DFT results

According to DFT (r2SCAN), orthorhombic Nb2Pd4InGa in Pmmm (under +4.5% shear between [001] and [100]) has a mean nearest-neighbour distance of 2.706 Å, a d_min(Nb–first shell) of 2.785 Å and a maximum distance from Nb to its first-shell neighbors of 2.926 Å.

According to DFT (r2SCAN), Sr5CaCd4 in P4/mmm (+2% biaxial strain in the (001) plane, other dimensions held) has a mean nearest-neighbour distance of 3.584 Å, a d_min(Ca–first shell) of 4.134 Å and a maximum distance from Ca to its first-shell neighbors of 4.204 Å.

According to DFT (r2SCAN), KTlZn2As2 in P-3m1 (on the lattice of KTlZn2P2) has a mean nearest-neighbour distance of 2.688 Å and a ⟨d⟩ from the As site to its 3 NNs of 2.337 Å.

At the hybrid DFT (HSE06) level, Ca4H6BrCl in C2/m (+3% uniaxial strain along [010], other dimensions held) shows a mean nearest-neighbour distance of 2.433 Å, a d_min(Cl–first shell) of 3.036 Å and a maximum distance from Cl to its first-shell neighbors of 3.345 Å.

According to DFT (r2SCAN), TiRuSi in Pnma (+2% uniaxial strain along [010], other dimensions held) has a mean nearest-neighbour distance of 2.505 Å, a d_min(Ru–first shell) of 2.400 Å and a maximum distance from Ru to its first-shell neighbors of 2.429 Å.

At the DFT (r2SCAN) level, hexagonal La2Cr3Si in P63/mmc (remark: doubtful) shows a mean nearest-neighbour distance of 2.551 Å.

At the hybrid DFT (HSE06) level, triclinic Ag2Zn2AlGaSe6 in P1 (uniaxially strained by -4.5% along [010], zero transverse strain) shows a mean nearest-neighbour distance of 2.407 Å, a d_min(Ag–first shell) of 2.599 Å and a maximum distance from Ag to its first-shell neighbors of 2.616 Å.

At the r2SCAN+D3(BJ) level, ZrW2MoSe3S5 in Pm (+1% uniaxial strain along [100], other dimensions held) shows a mean nearest-neighbour distance of 2.459 Å, a d_min(Zr–first shell) of 2.484 Å and a maximum distance from Zr to its first-shell neighbors of 2.698 Å.

At the DFT (r2SCAN) level, brookite TiO2 (under +6.75% shear between [010] and [001]) shows a mean nearest-neighbour distance of 1.878 Å, a d_min(O–first shell) of 1.861 Å and a maximum distance from O to its first-shell neighbors of 2.164 Å.

At the DFT (r2SCAN) level, In2Ga3P4Sb in Cm (+2.4% uniaxial strain along [010], other dimensions held) shows a mean nearest-neighbour distance of 2.439 Å, a d_min(P–first shell) of 2.376 Å and a maximum distance from P to its first-shell neighbors of 2.577 Å.

According to DFT (r2SCAN), trigonal InGaP2 in P3m1 (+1.5% (0001) biaxial strain, out-of-plane dimension fixed) has a mean nearest-neighbour distance of 2.433 Å, a d_min(In–first shell) of 2.524 Å and a maximum distance from In to its first-shell neighbors of 2.572 Å.

According to DFT (r2SCAN), TiBi2FeO6 in R-3 (+3% biaxial strain in the (0001) plane, other dimensions held) has a mean nearest-neighbour distance of 2.086 Å, a d_min(Fe–first shell) of 2.204 Å and a maximum distance from Fe to its first-shell neighbors of 2.204 Å.

At the DFT (PBEsol) level, orthorhombic Co6Li2CdSi3 in Cmmm (keeping the Co6Zn2CdSi3 lattice) shows a mean nearest-neighbour distance of 2.383 Å and a ⟨d⟩ from the Li site to its 12 NNs of 2.645 Å.

According to DFT (r2SCAN), monoclinic Y3Co2Sn3 in C2/m (-2.25% (001) biaxial strain, out-of-plane dimension fixed) has a mean nearest-neighbour distance of 2.694 Å, a d_min(Sn–first shell) of 2.473 Å and a maximum distance from Sn to its first-shell neighbors of 3.405 Å.

According to hybrid DFT (HSE06), Ba2MgF6 in I4/mmm (+0.75% shear strain between [001] and [100]) has a mean nearest-neighbour distance of 2.243 Å, a d_min(Ba–first shell) of 2.590 Å and a maximum distance from Ba to its first-shell neighbors of 3.238 Å.

According to hybrid DFT (HSE06), Cd2Zn3Se5 in I-4m2 (+3.6% biaxial strain in the (001) plane, other dimensions held) has a mean nearest-neighbour distance of 2.592 Å, a d_min(Zn–first shell) of 2.548 Å and a maximum distance from Zn to its first-shell neighbors of 2.551 Å.

At the r2SCAN+D3(BJ) level, trigonal Bi2Se in P-3m1 (under +2.25% shear between [11-20] and [1-100]) (remark: doubtful: the k-mesh, or the interpolation on it, may be too coarse) shows a mean nearest-neighbour distance of 2.963 Å, a d_min(Se–first shell) of 2.887 Å and a maximum distance from Se to its first-shell neighbors of 3.099 Å.

At the DFT (r2SCAN) level, trigonal Ir3CuAl6 in P3m1 (keeping the Ni3CuAl6 lattice) shows a mean nearest-neighbour distance of 2.381 Å and a ⟨d⟩ from the Ir site to its 11 NNs of 2.561 Å.

At the DFT (r2SCAN) level, tetragonal WNi8 in I4/mmm (uniaxially strained by +2.4% along [100], zero transverse strain) shows a mean nearest-neighbour distance of 2.482 Å, a d_min(W–first shell) of 2.495 Å and a maximum distance from W to its first-shell neighbors of 2.547 Å.

According to DFT (PBEsol), rhombohedral CsSmO2 in R-3m (keeping the RbSmO2 lattice) has a mean nearest-neighbour distance of 2.483 Å and a ⟨d⟩ from the Cs site to its 6 NNs of 2.951 Å.

At the r2SCAN+D3(BJ) level, HfTaSnTe6 in P3m1 (+3% uniaxial strain along [11-20], other dimensions held) shows a mean nearest-neighbour distance of 2.869 Å, a d_min(Te–first shell) of 2.832 Å and a maximum distance from Te to its first-shell neighbors of 2.928 Å.

At the DFT (PBEsol) level, hexagonal Y3FeInS7 in P63 (keeping the La3FeInS7 lattice) shows a mean nearest-neighbour distance of 2.519 Å and a ⟨d⟩ from the Y site to its 7 NNs of 2.872 Å.

According to DFT (PBEsol), trigonal MnIr3Al2 in P-3m1 (magnetic ordering: 90° spiral) has a mean nearest-neighbour distance of 2.582 Å.

According to DFT (r2SCAN), monoclinic Ga2Al2NAs3 in Cm (keeping the Ga2Al2NP3 lattice) has a mean nearest-neighbour distance of 2.134 Å and a ⟨d⟩ from the As site to its 4 NNs of 2.358 Å.

According to DFT (r2SCAN), monoclinic YSc2GaN4 in Cm (keeping the YSc2InN4 lattice) has a mean nearest-neighbour distance of 2.179 Å and a ⟨d⟩ from the Ga site to its 6 NNs of 2.311 Å.

At the DFT (PBEsol) level, tetragonal Co2B in I4/mcm (uniaxially strained by +1% along [110], zero transverse strain) shows a mean nearest-neighbour distance of 2.106 Å, a d_min(Co–first shell) of 2.108 Å and a maximum distance from Co to its first-shell neighbors of 2.660 Å.

According to DFT (r2SCAN), orthorhombic PbSiGe2 in Amm2 (uniaxially strained by +1.6% along [100], zero transverse strain) has a mean nearest-neighbour distance of 2.500 Å, a d_min(Si–first shell) of 2.409 Å and a maximum distance from Si to its first-shell neighbors of 2.703 Å.

According to hybrid DFT (HSE06), orthorhombic GaAl5SbAs5 in Pmm2 (under +4.5% shear between [100] and [010]) has a mean nearest-neighbour distance of 2.482 Å, a d_min(Al–first shell) of 2.468 Å and a maximum distance from Al to its first-shell neighbors of 2.611 Å.

At the DFT (r2SCAN) level, monoclinic Sr2YScAg4Zn4 in C2/m (under +3.38% shear between [001] and [010]) shows a mean nearest-neighbour distance of 2.805 Å, a d_min(Ag–first shell) of 2.588 Å and a maximum distance from Ag to its first-shell neighbors of 3.101 Å.

According to r2SCAN+D3(BJ), monoclinic SnPt3Se8 in C2/m (under +3.38% shear between [010] and [100]) has a mean nearest-neighbour distance of 2.529 Å, a d_min(Se–first shell) of 2.515 Å and a maximum distance from Se to its first-shell neighbors of 2.694 Å.

According to hybrid DFT (HSE06), ZrO2 in Pca21 (+3% shear strain between [010] and [100]) has a mean nearest-neighbour distance of 2.061 Å, a d_min(Zr–first shell) of 2.027 Å and a maximum distance from Zr to its first-shell neighbors of 2.288 Å.

According to DFT (PBEsol), tetragonal Ti2Fe2Rh2SiAl in P-4m2 (keeping the Ti2Fe2Rh2GaAl lattice) has a mean nearest-neighbour distance of 2.541 Å and a ⟨d⟩ from the Si site to its 8 NNs of 2.537 Å.